DFT results

Formula	Space group	System	Theory	Substitution energy [eV]
Bi2Se3O10	C2/c	P substituting for O (site 4 of 5), 1 in 20	r2SCAN	4.2